Computed values

We ran DFT (PBEsol) on a neutral Se vacancy (site 1 of 4) in Hg2Al3InSe8 [C2] (28-atom cell) and found that its calculated maximum bandgap in the neighbourhood of the Fermi energy is 1.310 eV and its calculated energy separation between the highest filled and lowest empty states is 1.310 eV.
When a neutral Mo-on-W antisite in WMoO4 [P-6m2] (24-atom cell) is calculated with PBE0@PBE, the calculated maximum bandgap in the neighbourhood of the Fermi energy is 1.880 eV and the calculated energy separation between the highest filled and lowest empty states is 1.880 eV.